First-principles data

K4CuAgAs2 [C2/m, #12] was studied in r2SCAN+rVV10, where its constant-volume specific heat capacity at 298 K equals 0.405 kJ/(kg K).